First-principles data

formula & symmetry & system & theory & result \\
\hline
Fe15Co & Pm-3m & - & SOGGA & density of states within about 0.4 eV of the Fermi level 0.897 states/eV per atom; spin polarisation near the Fermi level 29.29 %; largest spin moment on one atom 2.231 μB \\
BaYP2O8 & P-3m1 & S substituting for P, 1 in 6 & MS0 & density of states within about 0.4 eV of the Fermi level 0.658 states/eV per atom \\
orthorhombic tungsten diphosphide (WP$_2$) & Cmc2$_1$, no. 36 & Bi on the W site, on 1 of 12 sublattice sites & PBEsol & density of states within about 0.4 eV of the Fermi level 0.246 states/eV per atom \\
Ca3Zn4 & C2/m & Li substituting for Zn (8-fold site), 1 in 20 & PBEsol & density of states within about 0.4 eV of the Fermi level 0.690 states/eV per atom \\
MgIrO4 & P21/c & - & PBEsol & density of states within about 0.4 eV of the Fermi level 0.655 states/eV per atom \\
tetragonal FePt$_2$Ni & P4/mmm, no. 123 & Cd on the Fe site, on 1 of 8 sublattice sites & r2SCAN & density of states within about 0.4 eV of the Fermi level 0.556 states/eV per atom; spin polarisation near the Fermi level -50.96 %; net spin moment of the cell 37.5 μB; largest spin moment on one atom 3.520 μB \\
tetragonal Pt$_2$Ag & I4/mmm, no. 139 & - & optPBE-vdW & density of states within about 0.4 eV of the Fermi level 1.103 states/eV per atom \\
NbMoS3Se & P1 & Cl substituting for Se, 1 in 6 & r2SCAN & density of states within about 0.4 eV of the Fermi level 0.451 states/eV per atom \\
monoclinic Ti$_4$Ga$_2$AlGe$_5$ & C2, no. 5 & Hf on the Ti site (12-fold site), on 1 of 16 sublattice sites & HSE06 & density of states within about 0.4 eV of the Fermi level 0.352 states/eV per atom \\
orthorhombic dicalcium cuprate (Ca$_2$CuO$_3$) & Immm, no. 71 & Na on the Ca site, on 1 of 10 sublattice sites & BEEF-vdW & density of states within about 0.4 eV of the Fermi level 0.102 states/eV per atom \\
monoclinic TiSnSe$_4$ & C2/m, no. 12 & - & TM & density of states within about 0.4 eV of the Fermi level 0.376 states/eV per atom \\
hexagonal Sc$_3$ZnO & P6$_3$/m, no. 176 & neutral vacancy on the O sublattice, 30-atom simulation cell & HSE06 & density of states within about 0.4 eV of the Fermi level 0.722 states/eV per atom \\
hexagonal IrAl$_3$ & P6$_3$/mmc, no. 194 & Mo on the Ir site, 12.5% Mo doping & TM & density of states within about 0.4 eV of the Fermi level 0.211 states/eV per atom \\
triclinic Zr$_4$CN$_3$ & P$\bar{1}$, no. 2 & B on the C site, on 1 of 4 sublattice sites & HSE06 & density of states within about 0.4 eV of the Fermi level 0.238 states/eV per atom \\
tetragonal CoPd$_2$Al$_3$ & P4/mmm, no. 123 & Au on the Co site, on 1 of 4 sublattice sites & optB86b-vdW & density of states within about 0.4 eV of the Fermi level 0.423 states/eV per atom; spin polarisation near the Fermi level -11.11 %; largest spin moment on one atom 0.595 μB \\
hexagonal Co$_3$Si & P6$_3$/mmc, no. 194 & Ga on the Si site, on 1 of 6 sublattice sites & r2SCAN & density of states within about 0.4 eV of the Fermi level 0.921 states/eV per atom; spin polarisation near the Fermi level -60.93 %; net spin moment of the cell 23.74 μB; largest spin moment on one atom 1.442 μB \\
W2P3 & C2/m & neutral O interstitial, 30-atom cell & PBEsol & density of states within about 0.4 eV of the Fermi level 0.364 states/eV per atom \\
orthorhombic ordered Y$_2$Au$_3$Si$_{0.5}$Ge$_{0.5}$ & Fmm2, no. 42 & - & vdW-DF2 & density of states within about 0.4 eV of the Fermi level 0.490 states/eV per atom \\
Nb6Co2BiSb & Pm & - & HSE06 & density of states within about 0.4 eV of the Fermi level 0.470 states/eV per atom; energy of mixing from Nb3CoBi and Nb3CoSb in the P21/m structure 2.302 meV/atom \\
orthorhombic NaSi$_6$ & Cmcm, no. 63 & - & GFN1-xTB (tight binding) & density of states within about 0.4 eV of the Fermi level 0.356 states/eV per atom \\
rhombohedral diiron trisulfide (Fe$_2$S$_3$) & R$\bar{3}$c, no. 167 & - & LDA & density of states within about 0.4 eV of the Fermi level 0.741 states/eV per atom \\
orthorhombic W$_2$B$_3$ & Imm2, no. 44 & - & HSE06 & density of states within about 0.4 eV of the Fermi level 0.223 states/eV per atom \\
orthorhombic WMoIrAg & Pmm2, no. 25 & - & r2SCAN & density of states within about 0.4 eV of the Fermi level 0.701 states/eV per atom \\
tetragonal ordered BaCu$_2$Sn$_{0.5}$Ge$_{1.5}$ & P$\bar{4}$m2, no. 115 & - & BEEF-vdW & density of states within about 0.4 eV of the Fermi level 0.512 states/eV per atom \\